An Ac self-interstitial in actinium trichloride (P63/m) was studied in r2SCAN+rVV10 with HSE06 band edges, where its (0/-) acceptor level above the valence band equals 6.24 eV and its (0/-) acceptor level below the conduction band equals 0.13 eV. Within r²SCAN, an Y3Si4(100) slab (Cmcm) (terminated by Y3Si4 over Y3Si4) is found to have a surface energy γ of 1.42 J/m². Within r2SCAN with HSE06 band edges, P on the Ga site in CuPt-ordered GaAs0.5P0.5 (Wyckoff position 3a at (0, 0, 0), chemical potentials most favourable to the defect) is found to have a formation energy at the VBM for charge state -4 of 10.24 eV. Within r²SCAN, a chromium mononitride(0001) slab (P-6m2) (terminated by half a layer of N over Cr) is found to have an electron work function of 6.00 eV. Measurements on Zn2Mo3O8 (P63mc) find an electron affinity of 4.4 eV (film). a Zn2Mo3O8(11-20) slab (P63mc) (terminated by O over half a layer of O and Mo, from the bulk band edges) was studied in HSE, where its CBM depth below vacuum equals 3.37 eV. Cd-site Li in AgCd2AlO4 (I-42m) (μi fixed by the host's decomposition phases) was studied in r2SCAN with HSE06 band edges (remark: further charges may be stable), where its midgap formation energy equals 1.59 eV. Within r2SCAN+rVV10 with HSE06 band edges, a vanadium vacancy in V2O3(SeO3)2 (P21/c) (crystallographic site 4e, x/a = 0.39, y/b = 0.13, z/c = 0.63) is found to have a N_unpaired (q = -5) of 0.00. Within r2SCAN+rVV10 with HSE06 band edges, Te-site F in Ca5MgTe6 (C2/m) (crystallographic site 4i, (x, y, z) = (0.26, 0, 0.74)) is found to have a PL FWHM (300 K, hole capture, initial charge 0) of 0.46 eV. a BaLa2Cr2TiO9(110) slab (Cmmm) (terminated by BaO over CrO2, from the bulk band edges) was studied in r2SCAN+U, where its ionisation energy equals 2.82 eV. Within r2SCAN+rVV10 with HSE06 band edges, Sr vacancy in SrCa3Te4 (Cmmm) (in the growth that favours it most) is found to have a formation energy at the VBM for charge state +2 of 1.52 eV, a formation energy at the VBM for charge state -1 of 2.51 eV and a formation energy at the VBM for charge state -2 of 3.08 eV. Within r²SCAN, a monoclinic copper(II) niobate(011) slab (terminated by O over O and O) is found to have a sphere-integrated magnetic moment of the topmost copper atoms of 0.65 μ_B. Within HSE, S on O's site next to interstitial N in monoclinic HfO2 (P21/c) (remark: S_O–N_i(0) can rearrange into a lower defect; S_O–N_i can rearrange into a lower defect; N_i can rearrange into a lower defect; a level of S_O–N_i may be missing) is found to have a binding energy for neutral defects (positive = bound) of 0.36 eV. Sn on Ba's site in Ba2Sn3O8 (C2/m) (in the growth that favours it most) was studied in r2SCAN with HSE06 band edges (remark: further charges may be stable), where its midgap formation energy equals 0.21 eV. Within r²SCAN, a Mn5GaSe8(111) slab (F-43m) (terminated by Mn over Ga) is found to have an electron work function of 4.08 eV. O-site Si in beta-gallia (crystallographic site 4i, (x, y, z) = (0.5, 0, 0.76)) was studied in r2SCAN with HSE06 band edges (remark: further charges may be stable), where its PL FWHM (300 K, hole capture, initial charge +2) equals 0.68 eV. Mg-site Li in clinoenstatite (magnesium metasilicate) (P21/c) (crystallographic site 4e, x/a = 0.24, y/b = 0.01, z/c = 0.46) was studied in DD-RSH-CAM (remark: further charges may be stable), where its (+/0) donor level above the valence band equals 2.29 eV, its (+/0) donor level below the conduction band equals 7.03 eV, its (0/-) acceptor level above the valence band equals 3.03 eV and its (0/-) acceptor level below the conduction band equals 6.28 eV. Within r²SCAN, a Sc4Ir7Si6(211) slab (Im-3m) (terminated by half a layer of Sc over Si) is found to have a scalar surface stress ½ Tr f (positive if tensile) of 1.5 N/m. a cubic Laves phase LaRh2(110) slab (terminated by half a layer of Rh over LaRh) was studied in r²SCAN, where its Δz of surface Rh (positive away from the slab center) equals -0.21 angstrom. A (010)-oriented surface of diopside (calcium magnesium disilicate) (C2/c) (terminated by half a layer of O over Ca) was studied in r²SCAN, where its Δz of surface O (positive away from the slab center) equals -0.01 angstrom. Within r²SCAN, a magnesium tetraphosphide(010) slab (P21/c) (terminated by P over P) is found to have a position of filled surface states above the valence band edge of 0.17 eV and a scalar surface stress ½ Tr f (positive if tensile) of 1.1 N/m. Within r2SCAN+rVV10, a Hg2CdTe2Se(110) slab (Cmc21) (terminated by Cd over HgTeSe) is found to have a surface energy γ of 0.31 J/m². The (110) surface of Fe5Ir (Cmmm) (ending in Fe over Fe, Fe and Ir and, on the other side, ending in Fe over Fe and Ir) was studied in r²SCAN, where its average surface energy equals 2.59 J/m² and its average isotropic surface stress (positive = tensile) equals 0.6 N/m. Within r2SCAN with HSE06 band edges, O-site N in yavapaiite-type BaGe(PO4)2 (C2/m) (8j site at (0.02, 0.25, 0.32), most favorable growth conditions for the defect) (remark: further charges may be stable) is found to have a midgap formation energy of 2.16 eV. A neutral Si vacancy in ScSiSe3 (R-3) (silicon-rich environment) was studied in r2SCAN+rVV10, where its Δμ_tot equals 0.0 μ_B. Within r²SCAN, a Mo3MnGa2C2(10-11) slab (P3m1) (terminated by Ga over Mo and C and, on the other side, terminated by Mo over C) is found to have an average surface energy of 1.84 J/m² and an average isotropic surface stress (positive = tensile) of 2.1 N/m. The (100) surface of monoclinic Y2O3 (C2/m) (ending in half a plane of O over YO) was studied in r²SCAN, where its Δz of surface O (positive away from the slab center) equals -0.34 angstrom. Within r2SCAN+U, the (011) surface of β-VO(SO4) (Pnma) (ending in half a plane of O over S, half a plane of O and 2 O, from the bulk band edges) is found to have an ionisation energy of 8.80 eV. a DyNi2Ge2(001) slab (I4/mmm) (terminated by Dy over Ge and, on the other side, terminated by Ge over 2 Ni) was studied in r²SCAN, where its average surface energy equals 1.52 J/m² and its average isotropic surface stress (positive = tensile) equals 0.2 N/m. Within r2SCAN+rVV10, a bismuth oxyselenide(11-1) slab (C2/c) (terminated by Se over BiO) is found to have a Δz of surface Se (positive away from the slab center) of -0.05 angstrom. The (10-1) surface of LaB3O6 (C2/c) (ending in 2 O over B) was studied in r²SCAN, where its calculated surface band gap equals 4.82 eV. an ordered GeTe0.2Se0.8(31-2) slab (C2/m) (terminated by Ge5TeSe4 over Ge5TeSe4) was studied in r²SCAN, where its scalar surface stress ½ Tr f (positive if tensile) equals -1.1 N/m. Sb-site Te adjacent to a Ga vacancy in zinc blende gallium(III) antimonide was studied in HSE, where its (0/-) acceptor level above the valence band equals 0.05 eV, its (0/-) acceptor level below the conduction band equals 0.70 eV, its (-/2-) double acceptor level above the valence band equals 0.25 eV and its (-/2-) double acceptor level below the conduction band equals 0.50 eV.